formula & symmetry & system & method & result \\
\hline
Ag1 Br1 Cl1 & Cm & 2D sheet, 3 layers & r2SCAN+D3(BJ) & mean nearest-neighbour (NN) spacing 2.512 angstrom; thickness between the outermost atoms 14.57 angstrom; average spacing between adjacent layers 5.774 angstrom \\
Ga2 Ni5 Si1(1 0 0) & I4/mmm & 5.4 Å film & r2SCAN & mean nearest-neighbour (NN) spacing 2.390 angstrom; film thickness measured between the outermost atomic centers 4.197 angstrom; shortest interatomic distance 2.310 angstrom \\
Sc7 Y3 & - & (100) thin film, about 8 Å thick ({110} on the underlying cubic axes), with Hf for the outermost Sc & PBEsol & mean nearest-neighbour (NN) spacing 3.136 angstrom; thickness between the outermost atoms 6.663 angstrom; distance from a substituent to the closest unsubstituted atom of the slab 2.973 angstrom \\
Ga1 Pd2 Sr2(1 0 0) & Fdd2 & 7.6 Å film & PBEsol & mean nearest-neighbour (NN) spacing 2.714 angstrom; film thickness measured between the outermost atomic centers 7.019 angstrom; shortest interatomic distance 2.472 angstrom \\
Al1 Co2 Ti1(1 0 0) & Imm2 & 7.7 Å film & PBEsol & mean nearest-neighbour (NN) spacing 2.400 angstrom; film thickness measured between the outermost atomic centers 6.443 angstrom; shortest interatomic distance 2.352 angstrom \\
As2 Bi2 Hf3 Zr1(11-20) & P3m1 & 5.9 Å film & r2SCAN & mean nearest-neighbour (NN) spacing 2.641 angstrom; film thickness measured between the outermost atomic centers 4.720 angstrom; shortest interatomic distance 2.514 angstrom \\
Hf2 Si2 W1(1 0 0) & P4/mbm & 16.5 Å film & r2SCAN & mean nearest-neighbour (NN) spacing 2.550 angstrom; film thickness measured between the outermost atomic centers 15.33 angstrom; shortest interatomic distance 2.404 angstrom \\
V3Mo & Fm-3m & (110) surface, 4.2 Å film & r2SCAN & mean nearest-neighbour (NN) spacing 2.417 angstrom; film thickness measured between the outermost atomic centers 2.018 angstrom; shortest interatomic distance 2.402 angstrom \\
YPdGa & Pnma & (001) surface, 3.8 Å film & r2SCAN & mean nearest-neighbour (NN) spacing 2.574 angstrom; film thickness measured between the outermost atomic centers 2.695 angstrom; shortest interatomic distance 2.543 angstrom \\
Co4 Ni8 Pt1(1 0 0) & C2/m & 3.9 Å film & r2SCAN & mean nearest-neighbour (NN) spacing 2.371 angstrom; film thickness measured between the outermost atomic centers 3.376 angstrom; shortest interatomic distance 2.267 angstrom \\
Ba1 Ge1 Mg1(1 1 0) & P213 & 5.1 Å film & HSE06 & mean nearest-neighbour (NN) spacing 2.926 angstrom; film thickness measured between the outermost atomic centers 3.638 angstrom; shortest interatomic distance 2.744 angstrom \\
Ag2 Ca1 In1(1 1 0) & Fm-3m & 4.9 Å film & r2SCAN & mean nearest-neighbour (NN) spacing 2.893 angstrom; film thickness measured between the outermost atomic centers 3.108 angstrom; shortest interatomic distance 2.850 angstrom \\